1. glassy InGaZnO4, O atom (bonded to 1 In, 1 Ga and 2 Zn; to 2 In and 2 Zn without the defect; 1.78 Å from the defect) at an O vacancy holding one H (charge -1; as H on metal; the missing O was bonded to 2 In and 1 Zn; nearest metals In at 2.0 Å, In at 2.1 Å, Zn at 2.4 Å, Ga at 2.8 Å and Ga at 2.9 Å): LAK on r2SCAN geometries (remark: such values missed their lab check; a learned potential made the glass; metals trap two of the electrons, and in HSE06 such forms are almost never as stable as charge +1) quadrupole coupling C_Q of ¹⁷O 2.16 MHz